{"compound": "ordered ZnSe0.25S0.75", "space_group": "P-43m, #215", "system": "Sn_Se center, ordered alloy, under the most favorable growth conditions for the defect, Δμ_Sn = 0 eV and Δμ_Se = -1.7 eV relative to the elemental phases", "method": "r2SCAN with HSE06 band edges", "remark": "an unsure finite-size correction; not checked against measurements", "formation energy at the VBM for charge state +4 [eV]": -0.56, "formation energy at the VBM for charge state +3 [eV]": 0.49}
{"compound": "rhombohedral LaAlO3", "space_group": "R-3c", "system": "interstitial Co, in the growth that favours it most, with chemical potentials relative to the elements of 0 eV for Co", "method": "r2SCAN with HSE06 band edges", "remark": "a lower state may be missing; an unsure finite-size correction; not checked against measurements", "formation energy at the VBM for charge state +5 [eV]": -1.47}
{"compound": "ceria (CeO2)", "system": "Fe_i center, at the chemical-potential limit giving the lowest formation energy, Δμ(Fe) = 0 eV (elemental reference)", "method": "r2SCAN with HSE06 band edges", "remark": "a lower state may be missing; not checked against measurements", "formation energy at the VBM for charge state +4 [eV]": -5.23, "formation energy at the VBM for charge state +3 [eV]": -4.30, "formation energy at the VBM for charge state +2 [eV]": -2.89, "formation energy at the VBM for charge state +1 [eV]": -0.96, "formation energy with the Fermi level at midgap [eV]": 0.74}
{"compound": "ordered Mg0.5Zn0.5O", "space_group": "Pmc21, #26", "system": "K_Mg center, ordered alloy, under the most favorable growth conditions for the defect, Δμ_K = -1.68 eV and Δμ_Mg = -4.85 eV relative to the elemental phases", "method": "r2SCAN with HSE06 band edges + a polaron self-interaction correction", "remark": "the host itself is unstable; the chemical potentials are unsure; not converged with the cell's size; not checked against measurements", "formation energy at the VBM for charge state 0 [eV]": 2.34}
{"compound": "MgZn3Se4", "space_group": "P-43m", "system": "Gd on Mg's site, an ordered alloy, with chemical potentials relative to the elements of 0 eV for Gd and 0 eV for Mg", "method": "r2SCAN with HSE06 band edges + a hydrogenic model with r2SCAN's band mass", "remark": "the guest's 4f shell is frozen; not checked against measurements", "formation energy at the VBM for charge state 0 [eV]": 0.51}
{"compound": "InAl3As4", "space_group": "P-43m", "system": "interstitial N, an ordered alloy, in the growth that favours it most, with chemical potentials relative to the elements of -2.01 eV for N", "method": "r2SCAN with HSE06 band edges", "remark": "a lower state may be missing; not checked against measurements", "formation energy at the VBM for charge state +1 [eV]": 3.86, "formation energy at the VBM for charge state 0 [eV]": 4.01, "formation energy at the VBM for charge state -1 [eV]": 5.00, "formation energy at the VBM for charge state -2 [eV]": 7.12, "formation energy at the VBM for charge state -3 [eV]": 8.53, "formation energy with the Fermi level at midgap [eV]": 3.92}
{"compound": "zinc-blende InSb", "system": "Li_In center, under the most favourable growth conditions for the dopant, Δμ_Li = -0.98 eV and Δμ_In = -0.41 eV relative to the elemental phases", "method": "r2SCAN+rVV10 with HSE06 band edges", "remark": "an unsure finite-size correction; not checked against measurements", "formation energy at the VBM for charge state -2 [eV]": 1.80, "formation energy with the Fermi level at midgap [eV]": 1.44}
{"compound": "ZrO2", "space_group": "P42/nmc", "system": "Co on Zr's site, in the growth that favours it most, with chemical potentials relative to the elements of -1.77 eV for Co and -8.96 eV for Zr", "method": "r2SCAN with HSE06 band edges", "remark": "a lower state may be missing; an unsure finite-size correction; not checked against measurements", "formation energy at the VBM for charge state -5 [eV]": 23.01}
{"compound": "α-BeO", "system": "Ta_i center, each chemical potential set to the energy per atom of the pure element", "method": "HSE", "remark": "a lower state may be missing; a hybrid suits this metal reservoir poorly; not checked against measurements", "formation energy at the VBM for charge state -1 [eV]": 22.16}
{"compound": "Al7BN8", "space_group": "Cm, #8", "system": "P_N center, chemically ordered alloy, host site 2a with 1 B/3 Al coordination, d_avg = 1.83 Å, Δμ = 0 relative to the pure elements", "method": "HSE", "remark": "an unsure finite-size correction; not checked against measurements", "formation energy at the VBM for charge state +6 [eV]": -2.64}
{"compound": "InAlP2", "space_group": "P-4m2", "system": "Te on P's site, in the growth that favours it most, with chemical potentials relative to the elements of -0.38 eV for Te and -0.18 eV for P", "method": "r2SCAN with HSE06 band edges + a hydrogenic model with r2SCAN's band mass", "remark": "not converged with the cell's size; not checked against measurements", "formation energy at the VBM for charge state 0 [eV]": 1.83}
{"compound": "ordered Mg0.125Zn0.875Se", "space_group": "F-43m, #216", "system": "Sn_Mg center, ordered alloy, under the most favorable growth conditions for the defect, Δμ_Sn = 0 eV and Δμ_Mg = -2.04 eV relative to the elemental phases", "method": "r2SCAN with HSE06 band edges", "remark": "not checked against measurements", "formation energy at the VBM for charge state +2 [eV]": -1.41, "formation energy at the VBM for charge state +1 [eV]": -0.10, "formation energy at the VBM for charge state 0 [eV]": 1.66, "formation energy with the Fermi level at midgap [eV]": 1.09}
{"compound": "galena (PbS)", "space_group": "Fm-3m, #225", "system": "As_Pb center, under the most favourable growth conditions for the dopant, Δμ_As = 0 eV and Δμ_Pb = -1 eV relative to the elemental phases", "method": "r2SCAN+rVV10 with HSE06 band edges + a hydrogenic model with r2SCAN's band mass", "remark": "not checked against measurements", "formation energy at the VBM for charge state 0 [eV]": 1.08}
{"compound": "cristobalite-like GeSe2", "space_group": "I-42d, #122", "system": "Mn_i center, at the chemical-potential limit giving the lowest formation energy, Δμ(Mn) = -1.57 eV (elemental reference)", "method": "r2SCAN+rVV10 with HSE06 band edges", "remark": "a lower state may be missing; not checked against measurements", "formation energy at the VBM for charge state +2 [eV]": -0.97, "formation energy at the VBM for charge state +1 [eV]": 0.41, "formation energy at the VBM for charge state 0 [eV]": 1.64, "formation energy at the VBM for charge state -1 [eV]": 3.60, "formation energy at the VBM for charge state -2 [eV]": 5.54, "formation energy at the VBM for charge state -3 [eV]": 7.85}
{"compound": "ordered Ge0.25Si0.75", "space_group": "P-4m2, #115", "system": "Ti_Ge center, ordered alloy, under the most favorable growth conditions for the defect, Δμ_Ti = -1.66 eV and Δμ_Ge = 0 eV relative to the elemental phases", "method": "r2SCAN with HSE06 band edges", "remark": "not checked against measurements", "formation energy at the VBM for charge state -1 [eV]": 4.64}
{"compound": "As2Se3", "space_group": "C2/m, #12", "system": "Ta_i center, each chemical potential set to the energy per atom of the pure element", "method": "HSE", "remark": "a lower state may be missing; the guest may have taken a host atom's site; an unsure finite-size correction; a hybrid suits this metal reservoir poorly; not checked against measurements", "formation energy at the VBM for charge state +5 [eV]": -2.58}